Computed values

Compound; Space group; System; Method; Result
hexagonal AlHPRb; No. 186; substitutional Si impurity at the P site (Si_P), 1 in 18; DFT-HSE06; "calculated largest E_g near the Fermi energy 1.545 eV; calculated energy gap between occupied and unoccupied states 1.545 eV; net spin magnetisation per cell 1 μ_B; maximum local spin moment 0.331 μ_B"
triclinic SSb3Se2; No. 1; -; rev-vdW-DF2; formation energy from the elements -0.16 eV atom⁻¹